Simulation summary

Q: What does rev-vdW-DF2//r2SCAN+rVV10 give for tricarbonyl(cycloheptatriene)molybdenum adsorbed on a full inhibitor layer of pyridine (bound by pyridine → C5H4N* + ½ H2; 4.5 per nm²) on clean TiN (100) facet (1.78 nm² supercell) (remark: not checked against measurements; its electronic state is in doubt)?
A: The molecular adsorption energy (negative if bound) is -0.49 eV.